Cr replacing B in zinc-blende BN (charge -2, spin 5/2, about Td symmetry, nucleus: B with 4 N at 1.55 to 1.57 Å, 3.61 Å from the atom with the most spin, mean of 6 alike) was studied in r2SCAN on HSE06 geometries, where its CQ(¹¹B) equals -0.25 MHz and its local spin population from Voronoi analysis equals 0.006 electrons. B on Si's site next to Cl on C's site in 4H-SiC in P63mc (4H polytype, charge +1, spin 1/2, on the hexagonal site of C and the quasi-cubic site of Si, about C1 symmetry, nucleus: B with 3 C at 1.64 to 1.65 Å, part of the defect, 3.96 Å from the atom with the most spin) was studied in DFT-HSE06, where its CQ(¹¹B) equals 4.19 MHz, its nuclear quadrupole coupling asymmetry η equals 0.03, its local spin population from Voronoi analysis equals 0.022 electrons, its s-orbital spin population in the atom's PAW sphere equals 0.001 electrons and its integrated p spin density inside the atomic PAW sphere equals 0.010 electrons.